Computed values

1. Zr6Al7 (R-3m): r²SCAN N_4d(EF) of Zr in states/(eV·Zr atom) 0.87, N_3p(EF) of Al in states/(eV·Al atom) 0.091
2. Sc6ZnIn (P4/mmm): r²SCAN N_3d(EF) of Sc in states/(eV·Sc atom) 0.94, N_3d(EF) of Zn in states/(eV·Zn atom) 0.015, N_5s(EF) of In in states/(eV·In atom) 0.006, N_5p(EF) of In in states/(eV·In atom) 0.15